{"compound": "an O vacancy with added H near the interface of orthorhombic Hf0.5Zr0.5O2(100) on amorphous SiO2", "system": "5.7 Å into the amorphous SiO2 from interface 1", "method": "TASK", "remark": "one site in one model; shallow levels aren't counted; the passivant doesn't stay bonded at the defect; includes a wider rearrangement of the stack", "lowest-formation-energy charge state at the VBM of orthorhombic Hf0.5Zr0.5O2 [e]": 3, "most stable charge state for E_F at the conduction band minimum of orthorhombic Hf0.5Zr0.5O2 [e]": -1}